First-principles data

- Ta2P (tantalum phosphide) in Pnnm, no. 58: DFT-r2SCAN mean Bader basin volume (Ta) 15.1 Å³, mean Bader basin volume (P) 17.1 Å³
- Pt9InAl2 intermetallic in P4/mmm, no. 123: DFT-r2SCAN mean Bader basin volume (Pt) 17.7 Å³, mean Bader basin volume (In) 12.8 Å³, mean Bader basin volume (Al) 5.1 Å³
- Ti2ZnGa intermetallic in Fm-3m, no. 225: DFT-r2SCAN mean Bader basin volume (Ti) 12.1 Å³, mean Bader basin volume (Zn) 17.3 Å³, mean Bader basin volume (Ga) 20.1 Å³
- LiRuPdSi (lithium ruthenium palladium silicide) in F-43m, no. 216: DFT-r2SCAN mean Bader basin volume (Li) 2.7 Å³, mean Bader basin volume (Ru) 17.7 Å³, mean Bader basin volume (Pd) 17.1 Å³, mean Bader basin volume (Si) 11.2 Å³
- Ba2NiAuAs2 (barium nickel gold arsenide) in P-6m2, no. 187: r²SCAN+rVV10 mean Bader basin volume (Ba) 26.5 Å³, mean Bader basin volume (Ni) 19.2 Å³, mean Bader basin volume (Au) 26.7 Å³, mean Bader basin volume (As) 27.2 Å³
- BiMgF6 (bismuth magnesium fluoride) in P-31c, no. 163: DFT-r2SCAN mean Bader basin volume (Bi) 14.4 Å³, mean Bader basin volume (Mg) 4.5 Å³, mean Bader basin volume (F) 15.4 Å³
- Rb3NpSb2Te6 in C2/m, no. 12: r²SCAN+rVV10 mean Bader basin volume (Rb) 30.1 Å³, mean Bader basin volume (Np) 24.5 Å³, mean Bader basin volume (Sb) 25.6 Å³, mean Bader basin volume (Te) 47.5 Å³
- Sr3PdAg3 in C2/m: DFT-r2SCAN mean Bader basin volume (Sr) 22.0 Å³, mean Bader basin volume (Pd) 30.3 Å³, mean Bader basin volume (Ag) 35.0 Å³
- Li2PbO2 (lithium lead oxide) in P-1, no. 2: DFT-r2SCAN mean Bader basin volume (Li) 3.2 Å³, mean Bader basin volume (Pb) 27.0 Å³, mean Bader basin volume (O) 17.3 Å³
- RhAsO4 in I4_1md, no. 109: DFT-r2SCAN mean Bader basin volume (Rh) 11.4 Å³, mean Bader basin volume (As) 6.4 Å³, mean Bader basin volume (O) 10.5 Å³
- Li4RhPdCd2 intermetallic in P-4m2, no. 115: DFT-r2SCAN mean Bader basin volume (Li) 3.6 Å³, mean Bader basin volume (Rh) 30.0 Å³, mean Bader basin volume (Pd) 29.6 Å³, mean Bader basin volume (Cd) 25.4 Å³
- Cu2CoGeSe4 in I-4: DFT-r2SCAN mean Bader basin volume (Cu) 15.0 Å³, mean Bader basin volume (Co) 14.2 Å³, mean Bader basin volume (Ge) 16.6 Å³, mean Bader basin volume (Se) 27.4 Å³
- Rb4CuHg3F12 (rubidium copper mercury fluoride) in I4/mmm, no. 139: r²SCAN+U mean Bader basin volume (Rb) 26.3 Å³, mean Bader basin volume (Cu) 9.3 Å³, mean Bader basin volume (Hg) 17.5 Å³, mean Bader basin volume (F) 15.5 Å³
- Fe3Ni12Al in P4/mmm: DFT-r2SCAN mean Bader basin volume (Fe) 10.1 Å³, mean Bader basin volume (Ni) 11.6 Å³, mean Bader basin volume (Al) 5.0 Å³
- MgZn2-type NdOs2: DFT-r2SCAN mean Bader basin volume (Nd) 17.0 Å³, mean Bader basin volume (Os) 19.6 Å³
- LaNiAu in P21/c: DFT-r2SCAN mean Bader basin volume (La) 21.4 Å³, mean Bader basin volume (Ni) 16.1 Å³, mean Bader basin volume (Au) 24.3 Å³
- KVTeO6 in P-31c, no. 163: DFT-r2SCAN mean Bader basin volume (K) 20.7 Å³, mean Bader basin volume (V) 6.3 Å³, mean Bader basin volume (Te) 8.8 Å³, mean Bader basin volume (O) 15.8 Å³
- CaLa3Mn4O12 in Pm: r²SCAN+U mean Bader basin volume (Ca) 11.9 Å³, mean Bader basin volume (La) 17.1 Å³, mean Bader basin volume (Mn) 7.2 Å³, mean Bader basin volume (O) 11.8 Å³
- Nb2NiAu intermetallic in P4/mmm, no. 123: DFT-r2SCAN mean Bader basin volume (Nb) 14.4 Å³, mean Bader basin volume (Ni) 13.6 Å³, mean Bader basin volume (Au) 20.5 Å³
- TlAuCl2 (thallium gold chloride) in R-3m, no. 166: r²SCAN+rVV10 mean Bader basin volume (Tl) 30.1 Å³, mean Bader basin volume (Au) 34.9 Å³, mean Bader basin volume (Cl) 30.5 Å³
- V4ReRu intermetallic in P4/mmm, no. 123: DFT-r2SCAN mean Bader basin volume (V) 10.7 Å³, mean Bader basin volume (Re) 19.1 Å³, mean Bader basin volume (Ru) 18.3 Å³
- LaYSc6 intermetallic in P-6m2, no. 187: DFT-r2SCAN mean Bader basin volume (La) 33.1 Å³, mean Bader basin volume (Y) 24.9 Å³, mean Bader basin volume (Sc) 25.9 Å³
- TlPbGeCl5 in C2/c: r²SCAN+rVV10 mean Bader basin volume (Tl) 32.7 Å³, mean Bader basin volume (Pb) 24.6 Å³, mean Bader basin volume (Ge) 18.8 Å³, mean Bader basin volume (Cl) 32.0 Å³
- BaIn2Bi intermetallic in P4/mmm, no. 123: r²SCAN+rVV10 mean Bader basin volume (Ba) 26.6 Å³, mean Bader basin volume (In) 30.9 Å³, mean Bader basin volume (Bi) 38.7 Å³
- V3Fe intermetallic in Pm-3n, no. 223: DFT-r2SCAN mean Bader basin volume (V) 11.3 Å³, mean Bader basin volume (Fe) 16.1 Å³
- TiPd2Bi intermetallic in P4/mmm, no. 123: DFT-r2SCAN mean Bader basin volume (Ti) 10.3 Å³, mean Bader basin volume (Pd) 19.9 Å³, mean Bader basin volume (Bi) 23.4 Å³
- Ba3Au3Ga intermetallic in C2/m, no. 12: DFT-r2SCAN mean Bader basin volume (Ba) 29.8 Å³, mean Bader basin volume (Au) 36.0 Å³, mean Bader basin volume (Ga) 22.3 Å³
- cerium ditelluride (CeTe2) in P4/nmm, no. 129: r²SCAN+rVV10 mean Bader basin volume (Ce) 21.8 Å³, mean Bader basin volume (Te) 35.6 Å³
- Li5Tl2 intermetallic in R-3m, no. 166: DFT-r2SCAN mean Bader basin volume (Li) 4.1 Å³, mean Bader basin volume (Tl) 54.6 Å³
- Rh5Sn intermetallic in C2/m, no. 12: DFT-r2SCAN mean Bader basin volume (Rh) 14.8 Å³, mean Bader basin volume (Sn) 14.1 Å³
- Hf5N4 (hafnium nitride) in I4/m, no. 87: DFT-r2SCAN mean Bader basin volume (Hf) 13.6 Å³, mean Bader basin volume (N) 12.0 Å³
- Sc5Ga intermetallic in Cmmm, no. 65: DFT-r2SCAN mean Bader basin volume (Sc) 19.0 Å³, mean Bader basin volume (Ga) 35.5 Å³